We ran RPBE on Ag diffusion along the coincidence interface of Rh(111) with Ti-terminated TiN(111) (matched at 16:13 surface cells, rotated by 13.9°, TiN strained by -0.4% and -0.4%) (remark: the same calculation in r2SCAN missed its lab check; an idealized interface) and found that its relative stability of substitutional Ag (energy above the lowest-energy Ag state there) is 0.00 eV.